{"formula": "low-density amorphous structure of InGaZnO4 at 4.75 grams per cubic centimetre", "case": "O atom (neighbours Ga at 1.82 Å (which has 4 O), In at 2.11 Å (5 O), In at 2.11 Å (5 O)), defect-free, melt-quenched sample 5, broadened by 1 eV, energy scale aligned to the experimental peak of ZnO", "xc": "LAK with a full core hole on r2SCAN geometries", "remark": "not checked against measurements; a learned potential made the glass", "peak cross-section of the O K-edge absorption (1st of 4 peaks) [Mb]": 1.01, "peak cross-section of the O K-edge absorption (2nd of 4 peaks) [Mb]": 0.75, "peak cross-section of the O K-edge absorption (3rd of 4 peaks) [Mb]": 0.48, "peak cross-section of the O K-edge absorption (4th of 4 peaks) [Mb]": 0.38}